formula  system  theory  remark  E_seg vs. substitutional solute in bulk Mo (E_seg < 0: segregation favored) [eV]
Pt at the Σ3 (112)[1-10] symmetric tilt grain boundary in bcc Mo  substituting on the most open Mo site, one solute atom per 0.73 nm²  DFT (r2SCAN)  this method missed its lab check  -0.57